[DFT-PBEsol] WMo (P4/nmm): K0 = 304 GPa